CaTi2InGa3 [Fmm2, #42] was studied in DFT-PBEsol, where its K0 equals 86 GPa. Zr2NiGeSi [C2/m, #12] was studied in DFT-PBEsol, where its K0 equals 161 GPa. Within DFT-r2SCAN, BaSr2Fe2SnO9 [P-3m1, #164] is found to have a K0 of 164 GPa. RuRhNiAl3 [P4mm, #99] was studied in N12, where its K0 equals 203 GPa. Ta2VN3 [R32, #155] was studied in DFT-r2SCAN, where its K0 equals 354 GPa. TaW2 [P2_1/m, #11] was studied in PET-OMAD-S (machine-learned potential), where its K0 equals 252 GPa. SrMg2Y [P4/mmm] was studied in MACE-MPA-0 (machine-learned potential), where its K0 equals 29 GPa. Within PET-OMAD-S (machine-learned potential), Hf6Sn2Ge [P-62m] is found to have a K0 of 117 GPa. Mn3Co2 [C2/c] was studied in MEAM (force field), where its K0 equals 167 GPa. InAl5P2Sb4 [Cm, #8] was studied in PET-OMat-S (machine-learned potential), where its K0 equals 53 GPa. Ba6Mg5Ag [Cmmm, #65] was studied in DFT-PBEsol, where its K0 equals 19 GPa. La2AgAuGa4 [Amm2] was studied in PET-OMat-S (machine-learned potential), where its K0 equals 69 GPa.